DFT results

We ran r²SCAN+rVV10 on Ti2SbTe2 (R-3m) and found that its d ln M/d ln V is 1.51 and its modulus of hydrostatic compression is 39.0 GPa.
When the hafnium tantalum aluminum carbide HfTaAlC (P-6m2) is calculated with r2SCAN meta-GGA (remark: metallic, and in good metals electrons carry most of the heat), the electronic thermal conductivity κe at 300 K estimated using the Wiedemann-Franz law is 25 W m-1 K-1, the bulk modulus divided by modulus of rigidity is 1.42, the vl is 5.63 km s⁻¹, the shear wave velocity is 3.39 km s⁻¹, the average sound velocity is 3.75 km s⁻¹, the Debye temperature θD is 451 K and the κ_min is 1.1 W m-1 K-1.
We ran r²SCAN+rVV10 on PbGaIBr4 (C2/m) and found that its V/N is 39.1 Å³/atom.
When C3H14N2O11S2U (P-1) is calculated with r²SCAN+rVV10 shifted to the HSE06 gap, the absorption threshold for vertical transitions at α = 1 μm⁻¹ is 4.49 eV, the calculated absorption onset energy minus bandgap is 0.04 eV, the absorption threshold for vertical transitions at α = 10 μm⁻¹ is 4.66 eV, the direct absorption coefficient at 589 nm is 0.00 per μm and the limiting efficiency of a 0.5-micrometre-thick solar cell based on the direct absorption spectrum is 0.0 %.
When the Zr-Tc-Zn compound Zr4TcZn3 (P4/mmm) is calculated with r2SCAN meta-GGA, the minimum Zr–Tc interatomic distance is 2.83 Å and the minimum Zr–Zn interatomic distance is 2.88 Å.
When the calcium manganese nitride Ca9Mn2N8 (Cm) is calculated with r2SCAN meta-GGA, the V/N is 16.9 Å³/atom.
When Y4Ir2Cu (R-3m) is calculated with r2SCAN meta-GGA, the ωp is 4.26 eV, the root mean square (RMS) electron velocity on the Fermi surface is 4.89 ×10⁵ m/s, the interconnect figure of merit ρλ is 13.9 ×10⁻¹⁶ Ω m², the lowest plasma frequency ωp is 4.00 eV, the plasma frequency along the direction where it is highest is 4.38 eV and the figure of merit ρλ along the optimal transport axis is 13.3 ×10⁻¹⁶ Ω m².
We ran r2SCAN meta-GGA on Hf3Ir2Sn3 (P-62m) and found that its ρ × λ (worst axis) is 28.2 ×10⁻¹⁶ Ω m².
When the Mg-Pd-In compound Mg2Pd3In5 (Cmc2_1) is calculated with r2SCAN meta-GGA, the ρ × λ (worst axis) is 25.8 ×10⁻¹⁶ Ω m².
We ran r2SCAN meta-GGA on La4Ru2Ag5 (P2/m) and found that its ε2^inter(3 eV) is 12 and its ε2^inter(5 eV) is 5.3.
We ran r²SCAN+U on Na2InCrF8 (Cmmm) and found that its minimum Cr–F interatomic distance is 1.87 Å, its minimum In–F interatomic distance is 2.01 Å and its minimum Na–F interatomic distance is 2.22 Å.
When the cesium lithium strontium chloride Cs2LiSrCl5 (Cmc2_1) is calculated with r²SCAN+rVV10, the size of the Sr NMR quadrupolar coupling CQ is 30.6 MHz and the Sr NQR frequency ν_NQR (highest line) is 4.93 MHz.
When the thallium manganese iron chloride TlMnFeCl6 (P312) is calculated with r²SCAN+U+rVV10, the mean Tl Bader volume is 32.4 Å3, the mean Mn Bader volume is 11.2 Å3, the mean Fe Bader volume is 9.2 Å3 and the mean Cl Bader volume is 30.7 Å3.
When C9H13ClN2O2 (P-1) is calculated with r²SCAN+rVV10, the calculated Eg is 1.98 eV.
We ran r2SCAN meta-GGA on the Co-Rh compound Co5Rh (Amm2) and found that its DOS at the Fermi level is 0.75 per eV per atom.
When the V-Ni-Pt compound V2Ni3Pt (Pmm2) is calculated with r2SCAN meta-GGA, the N(EF) including spin-orbit coupling is 0.75 per eV per atom and the E_coh with spin-orbit coupling is 5.01 eV per atom.